DFT results

GeInPt2 [Pmmn, #59]
functional: DFT (r2SCAN)
stiffness matrix element C44: 64.4 GPa
stiffness matrix element C55: 6.7 GPa
stiffness matrix element C66: 67.2 GPa

Pr2(C2O4)3·6H2O [P-1, #2]
functional: r²SCAN+rVV10
stiffness matrix element C24: -3.4 GPa
stiffness matrix element C25: -2.3 GPa
stiffness matrix element C26: 2.1 GPa
stiffness matrix element C34: 19.0 GPa
stiffness matrix element C35: -7.9 GPa
stiffness matrix element C36: 1.7 GPa

La(CN2)F [P21/m]
functional: DFT (r2SCAN)
stiffness matrix element C11: 176 GPa
stiffness matrix element C12: 80.2 GPa
stiffness matrix element C13: 70.8 GPa
stiffness matrix element C22: 154 GPa
stiffness matrix element C23: 66.1 GPa
stiffness matrix element C33: 134 GPa

C9H11ClN4 [P-1, #2]
functional: r²SCAN+rVV10
stiffness matrix element C11: 18.3 GPa
stiffness matrix element C12: 7.5 GPa
stiffness matrix element C13: 3.1 GPa
stiffness matrix element C22: 15.4 GPa
stiffness matrix element C23: 8.5 GPa
stiffness matrix element C33: 27.1 GPa

Co6SnY12 [Im-3, #204]
functional: DFT (r2SCAN)
stiffness matrix element C11: 104 GPa
stiffness matrix element C12: 31.3 GPa
stiffness matrix element C44: 34.3 GPa

C18H30CoN8O10 [P-1, #2]
functional: r²SCAN+rVV10
stiffness matrix element C44: 6.6 GPa
stiffness matrix element C55: 13.6 GPa
stiffness matrix element C66: 7.5 GPa
stiffness matrix element C14: -2.6 GPa
stiffness matrix element C15: -14.1 GPa
stiffness matrix element C16: 0.9 GPa

Zr2TiNi2Pd2As4 [Pm]
functional: DFT (r2SCAN)
stiffness matrix element C11: 200 GPa
stiffness matrix element C12: 106 GPa
stiffness matrix element C13: 91.2 GPa
stiffness matrix element C22: 214 GPa
stiffness matrix element C23: 104 GPa
stiffness matrix element C33: 252 GPa

F4KOV [P21/c, #14]
functional: DFT (r2SCAN)
stiffness matrix element C44: 7.3 GPa
stiffness matrix element C55: 10.6 GPa
stiffness matrix element C66: 13.4 GPa
stiffness matrix element C15: -0.2 GPa
stiffness matrix element C25: -2.1 GPa
stiffness matrix element C35: 2.7 GPa

O4Pt [C2/m, #12]
functional: r²SCAN+rVV10
stiffness matrix element C44: 6.7 GPa
stiffness matrix element C55: 7.6 GPa
stiffness matrix element C66: 76.5 GPa
stiffness matrix element C15: 3.8 GPa
stiffness matrix element C25: -4.1 GPa
stiffness matrix element C35: 2.0 GPa

Pd2IrTe4 [C2/m]
functional: DFT (r2SCAN)
remark: elastically unstable
stiffness matrix element C46: -19.9 GPa

Ag2K2Se4Zr [C222, #21]
functional: r²SCAN+rVV10
stiffness matrix element C44: 3.7 GPa
stiffness matrix element C55: 13.4 GPa
stiffness matrix element C66: 5.7 GPa

Mg2ZnGa9 [P4/mmm]
functional: DFT (r2SCAN)
remark: elastically unstable
stiffness matrix element C11: 80.8 GPa
stiffness matrix element C12: 50.3 GPa
stiffness matrix element C13: 51.2 GPa
stiffness matrix element C33: 81.9 GPa
stiffness matrix element C44: -6.4 GPa
stiffness matrix element C66: 13.4 GPa

MnNb2S6 [C2/m]
functional: r²SCAN+rVV10
stiffness matrix element C11: 41.1 GPa
stiffness matrix element C12: 9.4 GPa
stiffness matrix element C13: 16.4 GPa
stiffness matrix element C22: 195 GPa
stiffness matrix element C23: 26.8 GPa
stiffness matrix element C33: 170 GPa

AlB [R3m, #160]
functional: DFT (r2SCAN)
stiffness matrix element C11: 359 GPa
stiffness matrix element C12: 42.0 GPa
stiffness matrix element C13: 48.9 GPa
stiffness matrix element C33: 255 GPa
stiffness matrix element C44: 35.4 GPa
stiffness matrix element C14: -10.6 GPa

Sb3TeY4 [Pmmm, #47]
functional: r²SCAN+rVV10
stiffness matrix element C11: 119 GPa
stiffness matrix element C12: 18.0 GPa
stiffness matrix element C13: 62.6 GPa
stiffness matrix element C22: 166 GPa
stiffness matrix element C23: 17.9 GPa
stiffness matrix element C33: 118 GPa

EuCo2Ga3 [Cmcm]
functional: DFT (r2SCAN)
stiffness matrix element C44: 68.1 GPa
stiffness matrix element C55: 56.1 GPa
stiffness matrix element C66: 36.0 GPa

Zn3TeO6 [R-3]
functional: DFT (r2SCAN)
stiffness matrix element C11: 214 GPa
stiffness matrix element C12: 122 GPa
stiffness matrix element C13: 97.6 GPa
stiffness matrix element C33: 186 GPa
stiffness matrix element C44: 60.1 GPa
stiffness matrix element C14: -13.7 GPa

Hf4Rh5Sc [P4/mmm, #123]
functional: DFT (r2SCAN)
remark: elastically unstable
stiffness matrix element C11: 171 GPa
stiffness matrix element C12: 177 GPa
stiffness matrix element C13: 171 GPa
stiffness matrix element C33: 190 GPa
stiffness matrix element C44: 57.8 GPa
stiffness matrix element C66: 56.9 GPa

ordered Sn0.5Ge0.5S [Pmc21, #26]
functional: r²SCAN+rVV10
stiffness matrix element C11: 90.3 GPa
stiffness matrix element C12: 35.0 GPa
stiffness matrix element C13: 17.2 GPa
stiffness matrix element C22: 39.9 GPa
stiffness matrix element C23: 15.0 GPa
stiffness matrix element C33: 54.2 GPa

C14H8N6Ni2 [C2/c, #15]
functional: r²SCAN+rVV10
stiffness matrix element C46: -7.1 GPa

Sr2YMnS5 [Cmc21]
functional: DFT (r2SCAN)
stiffness matrix element C44: 15.3 GPa
stiffness matrix element C55: 33.4 GPa
stiffness matrix element C66: 29.8 GPa

CrSe8Ti4 [C2/m, #12]
functional: DFT (r2SCAN)
stiffness matrix element C44: 48.1 GPa
stiffness matrix element C55: 30.7 GPa
stiffness matrix element C66: 31.1 GPa
stiffness matrix element C15: 0.7 GPa
stiffness matrix element C25: -5.9 GPa
stiffness matrix element C35: 5.2 GPa

K4InCl5 [C2/m]
functional: r²SCAN+rVV10
stiffness matrix element C44: 7.8 GPa
stiffness matrix element C55: 12.6 GPa
stiffness matrix element C66: 18.8 GPa
stiffness matrix element C15: -3.3 GPa
stiffness matrix element C25: -6.8 GPa
stiffness matrix element C35: 9.7 GPa

CaSc2SiN4 [Cmcm]
functional: DFT (r2SCAN)
stiffness matrix element C44: 75.1 GPa
stiffness matrix element C55: 127 GPa
stiffness matrix element C66: 106 GPa